{"compound": "Ta2WMoS8", "space_group": "Pmm2", "method": "GGA-PBE", "density of states within about 0.4 eV of the Fermi level [states/eV per atom]": 0.406}